DFT results

r2SCAN shifted to the HSE06 gap gives LaAc3Al4O12 (#166) a static index of refraction (electronic only) of 1.99, an ε_inf of 3.97, a refractive index at a wavelength of 589 nm of 2.02, a Δn(λ → ∞) of 0.001, a refractive-index anisotropy at 589 nm of 0.001 and a constringence of 54.
r2SCAN predicts that Ti8PdSi2Sb4 (#121) has an elastic stiffness C11 of 206 GPa, an elastic stiffness C12 of 85.6 GPa, an elastic stiffness C13 of 64.2 GPa, an elastic stiffness C33 of 217 GPa, an elastic stiffness C44 of 53.7 GPa and an elastic stiffness C66 of 60.0 GPa.